DFT results

Calculations on the aqueous cleavage of the Ge-Ge bond of GeF3-GeH3 (a cluster model of germanium) by F⁻ (3 further explicit waters, etchant at 1 mol/L, associative path) with ωB97M-V/C-PCM//B3LYP-D4 (remark: this method missed its lab check; ωB97M-V's barriers for Ge and SiGe are far above those from measured etch rates) yield an activation free energy at 25 °C (largest rise from the reactants or any earlier minimum) of 141.2 kJ/mol and a per-bond log10 TST rate (rate in s⁻¹) for 1 M etchant at T = 25 °C of -11.9. Calculations on P replacing Al at the coincidence interface of RhAl(110) with O-terminated α-quartz SiO2(0001) (one solute atom per 1.25 nm², matched at 10:6 surface cells, rotated by 0°, SiO2 strained by 0.9% and -1.1%) with RPBE (remark: the same calculation in r2SCAN missed its lab check; an idealized interface, with no sites tried inside the SiO2; the partner has distorted; the conductor would break within itself first; the fracture surfaces are metastable; the bare oxygen-rich face may have a lower form) yield an effect of solute on work of separation, per solute atom, Rice-Wang (positive = cohesion-enhancing, negative = embrittling), RhAl-side fracture surface carrying the solute of -1.87 eV.